{"compound": "RbTaB2O6", "space_group": "Pmn21", "method": "DFT-r2SCAN", "mean Bader charge (Rb) [e]": 0.91, "mean Bader charge (Ta) [e]": 3.10, "mean Bader charge (B) [e]": 2.43, "mean Bader charge (O) [e]": -1.48}
{"compound": "KAuSe3", "space_group": "C2/c", "method": "r2SCAN+rVV10", "mean Bader charge (K) [e]": 0.83, "mean Bader charge (Au) [e]": -0.06, "mean Bader charge (Se) [e]": -0.26}
{"compound": "Al5Ca2", "space_group": "C2/m, monoclinic", "method": "DFT-r2SCAN", "mean Bader charge (Ca) [e]": 1.30, "mean Bader charge (Al) [e]": -0.52}
{"compound": "CeN4NpRb2", "space_group": "P2/m, monoclinic", "method": "DFT-r2SCAN", "mean Bader charge (Rb) [e]": 0.77, "mean Bader charge (Ce) [e]": 2.02, "mean Bader charge (Np) [e]": 2.30, "mean Bader charge (N) [e]": -1.46}